| Compound | Symmetry | Case | Functional | Result |
|---|---|---|---|---|
| ordered Rb0.5Li1.5ScSbTe | R3m, No. 160 | - | HSE06 | calculated minimum direct band gap 1.60 eV; calculated SOC-corrected band gap 0.75 eV |
| Br2C12Pr | C2/m, No. 12 | compare: mixture | BEEF-vdW | formation energy calculated with the BEEF-vdW functional -0.325 eV atom⁻¹; BEEF-vdW ensemble standard deviation of the formation energy 0.023 eV atom⁻¹; spread in the energy relative to the mixture of competing phases 6 meV per atom; fraction of ensemble samples in which its formation from the competing phases is energetically favourable 0.00 % |
| Fe3Ge | Fm-3m, No. 225 | (110)-oriented surface | r2SCAN | surface energy per unit area 1.7 J m-2 |
| BaCaFe2O5 | P4/mmm | - | r2SCAN+U | largest site-resolved magnetic moment 3.76 Bohr magnetons; saturation magnetic polarisation Js 0.00 T; ferromagnetic stabilization energy relative to the lowest competing magnetic order -309 meV per magnetic atom |
| Al8La5O24SrTh2 | P-4m2, No. 115 | (100)-oriented surface | r2SCAN | work function 2.7 eV |
| O6RaSr2 | C2/c, No. 15 | - | HSE06 | calculated energy gap 4.6 eV |
| Ru3B | P-3m1 | - | r2SCAN | shear modulus of elasticity 171 GPa; E 435 GPa |
| B3O6Sn | Pa-3, No. 205 | - | PBEsol | ΔHf -2.1 eV atom⁻¹ |
| B2MoO6 | P-1, No. 2 | - | r2SCAN | density ρ 2.69 g/cc; E_hull (compound itself excluded from the hull) 90 meV per atom; cohesive energy 6.14 eV atom⁻¹ |
| Cd2Ti | P-3m1, No. 164 | - | PBEsol | magnetic moment 0.0 μ_B/atom |
| O10PbSn4 | P42/mnm, No. 136 | - | r2SCAN+rVV10 | shear modulus of elasticity 87 GPa; E 228 GPa |
| Cs6SnO | R3m | (10-11) surface | r2SCAN+rVV10 | surface energy per unit area 0.1 J m-2 |